Computed values

* cubic diamond (C), substitutional vanadium impurity, lowest-energy configuration for each charge state: r2SCAN meta-GGA transition level above valence band (+1/0) 0.97 eV, pressure coefficient of the transition level's height above the valence band (+1/0) 7 meV/GPa, pressure coefficient of the transition level's depth below the conduction band (+1/0) -2 meV/GPa
* gaseous Ir(EtCp)2⁺, singlet, cation of: bis(ethylcyclopentadienyl)iridium: ωB97X-D3(BJ) shortest Ir-C distance (center to ligand) 2.172 Å, longest Ir-C distance (center to ligand) 2.190 Å, EtCp-Ir-EtCp angle 180 degrees
* clean AlN(000-1)-(2×2) surface with Al adatoms, neutral In atom on Al's site, 1.00 nm² slab cell: rev-vdW-DF2//r2SCAN+rVV10 (remark: r2SCAN+rVV10 missed its lab check) segregation energy from the sixth atomic layer to an adatom's place (negative if favourable) -1.70 eV, segregation energy from the sixth atomic layer to the second atomic layer (negative if favourable) -1.20 eV, segregation energy from the sixth atomic layer to the fourth atomic layer (negative if favourable) -0.04 eV
* gaseous InCl2(NMe2), name: dichloro(dimethylamido)indium: ωB97M-V without VV10//ωB97X-D3(BJ) dipole moment 2.77 D
* Ta (Im-3m), Co diffusing by the vacancy mechanism, replacing tantalum, with a tantalum-site vacancy as its partner: PBEsol on r2SCAN geometries (remark: not checked against measurements) migration barrier (in all three dimensions) 1.57 eV, top of the highest hop in which the guest moves (above the lowest guest-vacancy pair) 1.57 eV, solute-vacancy binding energy (positive if they attract) 0.39 eV
* amorphous oxide with a metal composition of In:Ga:Zn = 1:4:1, O atom (bonded to 3 Ga at 1.81 to 1.94 Å), defect-free, melt-quenched sample 2: r2SCAN with semicore states (remark: such values missed their lab check; a learned potential made the glass) quadrupole coupling C_Q of ¹⁷O 3.66 MHz
* reduced-density amorphous InGaZnO4 (ρ = 5.53 g cm⁻³), O atom (bonded to 2 Ga and 2 Zn at 1.91 to 2.16 Å), defect-free, melt-quenched sample 4: LAK on r2SCAN geometries (remark: such values missed their lab check; a learned potential made the glass) quadrupole coupling C_Q of ¹⁷O 3.56 MHz
* interstitial H near the interface of SiO2 on Si(001) under 1.5% biaxial compression, bonded to 2 Si (charge +1) or 1 Si (charge -1), 8.3 Å into Si from interface 1: HSE06 hybrid DFT (remark: one site in one model; a metastable level; this method missed its lab check) transition level above valence band of Si (+1/0) 0.79 eV, transition level below conduction band of Si (+1/0) 0.16 eV, transition level above valence band of amorphous SiO2 (+1/0) 4.31 eV, transition level below conduction band of amorphous SiO2 (+1/0) 3.16 eV, transition level above valence band of Si (0/-1) 0.54 eV, transition level below conduction band of Si (0/-1) 0.41 eV
* gas-phase reaction GeCl3(NMe2) → GeCl3 + NMe2: a collision-limit estimate on ωB97M(2)//PBE0-D3(BJ) (remark: not checked against measurements) log10 of an upper bound on the high-pressure rate constant in s⁻¹ (200 °C) -15.0, log10 of an upper bound on the high-pressure rate constant in s⁻¹ (300 °C) -8.9, log10 of an upper bound on the high-pressure rate constant in s⁻¹ (400 °C) -4.7
* intermediate in the gas-phase ligand-exchange reaction TaI5 + BH3 → TaHI4 + BH2I, in the singlet state, with the new bonds and those yet to be cleaved: r2SCAN-D4//ωB97X-D3(BJ) (remark: not checked against measurements) enthalpy at 298 K relative to the separated reactants -83.4 kJ/mol
* isolated neutral P–Tl diatomic system, head-on impact, CM-frame energies, lowest electronic state obtained: scalar-relativistic CCSD(T) (remark: not checked against measurements; lacks spin-orbit coupling, which matters here) distance of closest approach (at 1 eV) 1.949 Å, distance of closest approach (at 3 eV) 1.809 Å, distance of closest approach (at 10 eV) 1.595 Å, distance of closest approach (at 30 eV) 1.355 Å, distance of closest approach (at 100 eV) 1.076 Å
* hexagonal La2O3, La-site Y, lowest-energy configuration for each charge state: HSEsol (remark: not checked against measurements) transition level above valence band (0/-1) 5.15 eV, pressure coefficient of the transition level's height above the valence band (0/-1) 16 meV/GPa, pressure coefficient of the transition level's depth below the conduction band (0/-1) -15 meV/GPa
* one Au atom on free-standing monolayer 1H-WS2 with one S vacancy in the upper face, at the transition state for passing through: r2SCAN+rVV10 deformation energy of the sheet 7.03 eV
* Si(100)-(2×1):H,OH in which every dimer carries one OH and one H and every OH sits on the same side of the row, etch step (*Si)2(*SiH)Si(OH) + HF(g) + H2O(g) → (*Si)2(*SiH)SiF + H2O(g) + H2O(g) (HF replacing OH, with H2O as the proton's relay), lateral cell area of 1.18 nm²: r2SCAN+rVV10 (remark: this method missed its lab check on barriers; a higher saddle may lie on the way) activation barrier (from the adsorbed state) 0.72 eV, transition-state energy (relative to the separated reactants) -0.77 eV, reverse barrier (from the adsorbed products) 0.41 eV, overall barrier (largest rise from any state to a later one, desorption included) 1.14 eV
* InP, vacant In site, charge -1, spin 1, about C2v symmetry, nucleus: In with 4 P at 2.53 to 2.59 Å, 4.86 Å from the atom with the most spin, mean of 4 alike: r2SCAN on HSE06 geometries (remark: a lower, rearranged state exists; the ground state is unsure) net spin on the atom (in its Voronoi cell) 0.008 electrons
* the aqueous cleavage of the Si-N bond of SiF-NH at a corner of the cage Si4(NH)6, whose other corners bear H (a cluster model of silicon nitride) by HF, 3 further explicit waters, etchant at 1 mol/L, associative path: ωB97M-V/C-PCM//B3LYP-D4 (remark: this method missed its lab check; ωB97M-V's Si-N barriers are far below those from measured etch rates) Gibbs energy barrier at 25 °C (largest rise from the reactants or any minimum reached first) 41.0 kJ/mol, log10 of the Eyring rate per bond in s⁻¹ (25 °C, 1 mol/L of etchant) 5.6
* GeSi3 (P-4m2), interstitial H, an ordered alloy: r2SCAN meta-GGA distance from the H atom to its nearest neighbour, Si (charge +1) 1.58 Å, distance from the H atom to its nearest neighbour, Si (charge -1) 1.67 Å
* bare monoclinic HfO2(-111) substrate, ordered monolayer of the carboxylic acid C9H18O2 (R-COOH → RCOO* + H*, R = octyl, H* on a surface anion), 4.58 molecules/nm², 2 per cell: rev-vdW-DF2 (remark: this kind of calculation missed its lab check) monolayer thickness (from the uncoated surface's top atom to the molecules', not counting H) 9.4 Å
* V,N-codoped polar orthorhombic Hf0.5Zr0.5O2 (Pca2₁) with V on 6.25% of cation sites and N on 3.12% of anion sites, unstressed, a single quasi-random Hf15Zr15V2O62N2 supercell, uniform P reversal in which polar and spacer layers trade places: r2SCAN+rVV10 mean travel of the anions relative to the cations 0.503 Å, effective charge of an anion over its travel -1.95 e
* intermediate of the gas-phase reaction Hf(CH3O)(MeCp)2(CH3) + cyclo[OSiH2OSiH2] → Hf(OSiH2OSiH2OCH3)(MeCp)2(CH3), singlet, with both the old and the new bonds; second reactant: a molecular model of a siloxane ring of two Si; surface modeled: silica: ωB97X-D3(BJ) entropy at 298 K and 1 bar relative to the separated reactants -198.7 J/(mol K), total Hirshfeld charge on the first reactant's atoms 0.20 e
* the gas-phase reaction SnH3(OSiMe3) → SnH2 + SiMe3(OH): PBE0-D3(BJ) (remark: not checked against measurements) reaction enthalpy at 298 K 109.0 kJ/mol, reaction entropy at 298 K and 1 bar 148 J/(mol K)
* gas-phase reaction BMe2(SiH3) → BMe(SiH3) + Me: r2SCAN-D4//PBE0-D3(BJ) (remark: not checked against measurements) bond dissociation enthalpy at 298 K 386.6 kJ/mol
* MgO, vacant Mg site, charge 0, spin 1, about D4h symmetry, nucleus: O with 5 Mg at 2.14 to 2.23 Å, with the most spin, mean of 2 alike: r2SCAN on HSE06 geometries (remark: HSE06, which gave the structure, may spread the hole too far) quadrupole coupling eQVzz/h of ¹⁷O -11.1 MHz, net spin on the atom (in its Voronoi cell) 0.609 electrons
* a free-standing (001) film of 6 cation layers cut from monoclinic (P21/c) HfO2, 2×1 cell, bare, doped with 2 La for Hf and 1 O vacancy per 53 Å² cell, dopants in the outermost cation layer: PBEsol on r2SCAN+rVV10 geometries (remark: not checked against measurements; includes a lasting rearrangement of the host) solution energy (taking up hexagonal La2O3 and giving off monoclinic HfO2) -0.895 eV per La, change on doping in the vacuum-level step (face near the dopants minus far face) -1.74 eV